Simulation summary

1. cleavage of oxygen from surface-bound WO2Cl2, with WOCl2 and O both staying adsorbed, on tetragonal WSi2(112) terminated by silicon: optB88-vdW//rev-vdW-DF2 (remark: this method puts whole depositions too far uphill; the surface itself rearranges) reaction energy with each species adsorbed separately 0.29 eV